Computed values

| Formula | Symmetry | System | Functional | Remark | Result |
|---|---|---|---|---|---|
| diamond cubic Si | - | In substitutional complexed with a vacancy, spin state with total moment 1 μB for defect charge 0 and 2 μB for defect charge -1 | DD-r2SCAN | it has rearranged away from the named sites; the spin is unsure; such values missed their lab check | E(q = 0, R_eq of q = -1) − E(q = 0, R_eq of q = 0) 0.03 eV; Huang–Rhys factor S for relaxation in charge state 0 from the geometry of charge state -1 1.2; effective vibrational quantum ħΩ at charge 0 along the generalized coordinate Q between charge states 0 and -1 25 meV; E(q = -1, R_eq of q = 0) − E(q = -1, R_eq of q = -1) 0.03 eV; Huang–Rhys factor S for relaxation in charge state -1 from the geometry of charge state 0 1.3; effective vibrational quantum ħΩ at charge -1 along the generalized coordinate Q between charge states 0 and -1 26 meV |
| amorphous InGaZnO4 quenched at 270 K/ps | - | O atom (of a hydroxyl; neighbours Ga at 1.89 Å (which has 4 O), Zn at 2.00 Å (4 O), In at 2.48 Å (6 O); H at 1.017 Å; 1.02 Å from the defect) at interstitial H (charge +1; as a hydroxyl; nearest metals Zn at 2.4 Å, In at 2.6 Å, Ga at 2.6 Å, In at 2.8 Å and In at 2.9 Å), broadening = 1 eV, energy calibrated to expt. ZnO peak | LAK with a full core hole on r2SCAN geometries | such values missed their lab check; a learned potential made the glass | leading-edge position of the O K-edge XAS at σ_abs = 0.25 Mb 533.92 eV; O K-edge XAS centroid (528–548 eV) 539.83 eV; X-ray absorption peak energy E_p (O K edge, 1st of 2 peaks) 537.3 eV; hν at the 2nd of 2 O K-edge absorption maxima 539.9 eV |
| 4H-SiC | - | interstitial O, 4H polytype, charge -1, spin 1/2, about Cs symmetry, nucleus: C with 4 Si at 1.82 to 1.88 Å, 1.88 Å from the atom with the most spin | HSE | this charge is never the stable one; probably depends on the cell's size; rough, as it's sensitive to the k-mesh | carbon-13 contact hyperfine coupling 27.2 MHz; anisotropic ¹³C HFC A_aniso (A∥ = A_iso + 2A_aniso) 1.89 MHz |
| orthorhombic Au2Ca | Imma | crystal structure from r²SCAN, cell edges a, b, c in order of increasing length | GGA-PBEsol | - | ⟨v_F⟩ 8.74 ×10⁵ m/s |